{"compound": "ZrSn2GeSi2N8", "space_group": "Pm", "system": "-1.5% uniaxial strain along [001]", "method": "DFT (LDA)", "strain energy [meV per atom]": 0.505, "σ (uniaxial, tension positive) [GPa]": -0.820}
{"compound": "MgO3Zn2", "space_group": "Cm", "system": "+1.6% axial strain in the [100] direction", "method": "rigid-ion Morse (force field)", "strain energy [meV per atom]": 0.885, "σ (uniaxial, tension positive) [GPa]": 1.521}
{"compound": "AsNb4P3", "space_group": "C2", "system": "+3% [001]/[010] shear strain", "method": "DFT (LDA)", "strain energy [meV per atom]": 4.922, "shearing stress (τ) [GPa]": 3.390}
{"compound": "O6Pb2TiZr", "space_group": "I4mm", "system": "-2% isotropic strain within the (001) plane", "method": "PET-OMAD-S (machine-learned potential)", "strain energy [meV per atom]": 6.510, "avg. in-plane stress (+ = tension) [GPa]": -3.540}
{"compound": "LaNiSnH2", "space_group": "P63/mmc", "system": "+3% uniaxial strain along [0001], other dimensions held", "method": "PET-OMat-S (machine-learned potential)", "strain energy [meV per atom]": 3.106, "σ (uniaxial, tension positive) [GPa]": 2.041}
{"compound": "Nd2O7V2", "space_group": "Fd-3m", "system": "-3% isotropic strain within the (001) plane", "method": "PET-OMat-S (machine-learned potential)", "strain energy [meV per atom]": 22.67, "avg. in-plane stress (+ = tension) [GPa]": -9.950}
{"compound": "orthorhombic SnTi3", "system": "-1% axial strain in the [010] direction", "method": "PET-OMat-S (machine-learned potential)", "strain energy [meV per atom]": 0.340, "σ (uniaxial, tension positive) [GPa]": -0.604}
{"compound": "InPO4", "space_group": "P3121", "system": "+1.5% shear strain between [1-100] and [11-20]", "method": "DFT-PBEsol", "strain energy [meV per atom]": 0.071, "shearing stress (τ) [GPa]": 0.110}
{"compound": "AsGaInSb", "space_group": "Pmm2", "system": "-3% isotropic strain within the (001) plane", "method": "DFT-PBEsol", "strain energy [meV per atom]": 13.51, "avg. in-plane stress (+ = tension) [GPa]": -2.594}
{"compound": "Ta3SiC4", "space_group": "P-43m", "system": "+3% uniaxial strain along [001], other dimensions held", "method": "CHGNet 0.3.0 (machine-learned potential)", "strain energy [meV per atom]": 8.357, "σ (uniaxial, tension positive) [GPa]": 6.619}
{"compound": "B4 MgO", "system": "+5.4% [1-100]/[0001] shear strain", "method": "rigid-ion Morse (force field)", "strain energy [meV per atom]": 4.468, "shearing stress (τ) [GPa]": 2.198}
{"compound": "Br4CuGa", "system": "2D slab, +2% in-plane biaxial strain", "method": "MACE-MPA-0 (machine-learned potential)", "strain energy [meV per atom]": 3.454, "mean in-plane 2D stress (positive = tensile) [N/m]": 0.601}
{"compound": "C16 FeZr2", "system": "+3.38% [001]/[110] shear strain", "method": "PET-OMat-S (machine-learned potential)", "strain energy [meV per atom]": 1.202, "shearing stress (τ) [GPa]": 0.590}
{"compound": "Co4NbTa", "space_group": "R-3m", "system": "+3% isotropic strain within the (0001) plane", "method": "DFT-PBEsol", "remark": "doubtful", "strain energy [meV per atom]": 30.94}
{"compound": "O2Si", "space_group": "P6_322", "system": "-1.2% isotropic strain within the (0001) plane", "method": "SevenNet-0+D3(BJ) (machine-learned potential)", "strain energy [meV per atom]": 0.928, "avg. in-plane stress (+ = tension) [GPa]": -0.805}
{"compound": "GeSi2", "space_group": "Cm", "system": "+0.8% axial strain in the [010] direction", "method": "Tersoff (force field)", "strain energy [meV per atom]": 0.529, "σ (uniaxial, tension positive) [GPa]": 0.940}